bare (-111) surface of monoclinic ZrO₂, surface O atom (bonded to 2 Zr, and to Zn of the adsorbate; level with the adsorbate-free surface's top heavy atom) beside intact adsorbed ZnEt2, adsorption density 0.75 nm⁻²
functional: r2SCAN+rVV10
smallest bond length d(O–Zr): 2.00 Å
length of the longest oxygen–zirconium bond: 2.07 Å
O–Zn(ads) bond length: 2.09 Å